First-principles data

OH-terminated α-cristobalite SiO2(101), 4.9 single SiOH/nm², reaction O-WCl4* + SiH4 → O-WHCl3* + SiH3Cl (ligand swap with a co-reactant; following O-H* + WCl5 → O-WCl4* + HCl; the grafted W is bonded to one O and one OH of the surface), slab model with a 1.63 nm² lateral cell
functional: HSE06-D3(BJ)//r2SCAN+rVV10
remark: not checked against measurements
activation barrier from the adsorbed state: 0.74 eV
energy of the transition state above the separated reactants: 0.37 eV
ΔE‡_rev (adsorbed products): 0.70 eV
ΔE‡_overall, largest rise from any state to a subsequent one, desorption step included: 0.74 eV

β-Si3N4(0001) slab capped with 6.0 OH/nm² and 6.0 NH/nm², etch step (*N)2(*NH)Si(OH) + HF(g) → (*N)2(*NH)SiF + H2O(g) (HF replacing OH, with a neighbouring group of the surface as the proton's relay), simulation box with 1.50 nm² in-plane area
functional: r2SCAN+rVV10
remark: this method missed its lab check on barriers; a higher saddle may lie on the way; the saddle covers only a later part of the step; the surface is metastable, as it has a lower form
energy barrier from the adsorbed reactants to the transition state: 1.80 eV
ΔETS vs. isolated reactants: 1.21 eV

otherwise hydrogen-covered silicon (001)-(2×1) surface with SB steps in the rebonded configuration, reaction SiH3CH3(g) → SiH3* + CH3* (dissociative adsorption) at two neighbouring rebonded atoms at a step's foot (bare Si and bare Si), slab model with a 4.73 nm² lateral cell
functional: rev-vdW-DF2//r2SCAN+rVV10
remark: r2SCAN+rVV10 missed its lab check on barriers
activation barrier from the adsorbed state: 0.88 eV
energy of the transition state above the separated reactants: 0.56 eV
reverse activation energy: 3.06 eV
energetic span δE, max(Ej − Ei) with state j after state i: 0.88 eV

a-Al2O3 with an OH site density of 7.2 sites/nm², reaction O-H* + SiMe3(NMe2) → O-SiMe3* + HNMe2 (SiMe3(NMe2) = (dimethylamino)trimethylsilane), 1.11 nm² of surface per supercell
functional: optB88-vdW//r2SCAN+rVV10
remark: r2SCAN+rVV10 missed its lab check on barriers; a higher saddle may lie on the way; one patch of a glass that a learned potential made; the saddle may be that of another motion; the slab has a lower form
Ea from the adsorbed state: 0.76 eV
saddle-point energy relative to the isolated reactants: -0.51 eV